DFT results

When a freestanding sheet of HfS2 (uniaxial strain of +2% parallel to the shortest primitive vector, no Poisson relaxation) is calculated with HSEsol, the E_vac − E_VBM is 7.05 eV.
We ran PBE on a freestanding sheet of VSeTe (uniaxial strain of +3% parallel to the shortest primitive vector, no Poisson relaxation) and found that its E_vac − E_VBM is 5.33 eV.
When a freestanding sheet of Hf3Se5Te (uniaxial strain εxx = -0.8%, x ∥ shortest lattice vector) is calculated with LDA, the E_vac − E_VBM is 5.47 eV.
When a freestanding sheet of WSeTe (in-plane strain: +2%, biaxial) is calculated with HSE06@PBE (remark: doubtful), the E_vac − E_VBM is 4.78 eV.
When a freestanding sheet of GeSb2S4 is calculated with LDA (remark: doubtful), the E_vac − E_VBM is 5.31 eV.
When a freestanding sheet of WTe2 is calculated with HSE06@PBE, the E_vac − E_VBM is 4.82 eV.
We ran PBE on a freestanding sheet of ordered Mg0.5Zn0.5Br2 and found that its E_vac − E_VBM is 7.16 eV.
We ran HSE06@PBE on a sheet of SrBi2Te4 and found that its E_vac − E_VBM is 5.84 eV.
We ran PBE on a sheet of GeSe and found that its E_vac − E_VBM is 4.53 eV.
When a freestanding sheet of CuAuO4Br2 is calculated with PBE, the E_vac − E_VBM is 6.54 eV.
We ran RPBE on a freestanding sheet of Sn3SSe5 (in-plane strain: +2%, biaxial) (remark: doubtful) and found that its E_vac − E_VBM is 6.10 eV.
We ran PBE on a sheet of Re3Te2Se2Br and found that its E_vac − E_VBM is 5.91 eV.
We ran LDA on a freestanding sheet of GaAl2In3Se6 (uniaxial strain εxx = +0.75%, x ∥ shortest lattice vector) (remark: doubtful) and found that its E_vac − E_VBM is 6.25 eV.
We ran HSE06 on a freestanding sheet of CdCaCl4 and found that its E_vac − E_VBM is 8.95 eV.
We ran HSEsol on a freestanding sheet of ZrSe2 and found that its E_vac − E_VBM is 6.23 eV.
We ran PBE0@PBE on a sheet of WSTe (+0.5% biaxial strain in its plane) (remark: doubtful) and found that its E_vac − E_VBM is 4.87 eV.